First-principles data

crystal  symmetry  system  method  A_iso(¹³C) [MHz]  ¹³C anisotropic hyperfine parameter b (A∥ = a + 2b) [MHz]  net unpaired spin inside the atomic Voronoi polyhedron [electrons]
4H-SiC  -  S-vacancy pair (SC–VSi), 4H polytype, charge -1, spin 1/2, on the hexagonal site of C and the quasi-cubic site of Si, about C1 symmetry, nucleus: C with 3 Si at 1.84 to 1.85 Å, with the most spin  PBEsol on HSE06 geometries  73.5  49.2  0.565
cubic diamond (C)  -  Al-Al pair (AlC–AlC), charge +1, spin 1/2, about Cs symmetry, nucleus: C with 3 C at 1.49 to 1.63 Å and 2 Al at 1.79 to 2.26 Å, 4.17 Å from the atom with the most spin  PBEsol on HSE06 geometries  7.29  4.77  0.037
alpha-Al2O3  R-3c, no. 167  C-Ca pair (CAl–CaAl), charge -1, spin 1/2, about C1 symmetry, nucleus: C with 3 O at 1.34 to 1.43 Å, part of the defect and with the most spin  PBEsol on HSE06 geometries  641  68.7  0.653